Within HSE06 on r2SCAN geometries, an O atom (bonded to 2 In, 1 Ga and 1 Zn at 1.84 to 2.41 Å) in InGaZnO$_4$ in the amorphous phase (defect-free, quenched sample 3) (remark: such values missed their lab check; a learned potential made the glass) is found to have a NQCC C_Q for ¹⁷O of -3.51 MHz.